Calculated properties

BaGaGeH (P3m1), with the lattice vectors of SrGaGeH / r2SCAN meta-GGA / average distance from the Ba site to its 3 nearest neighbors: 2.500 Å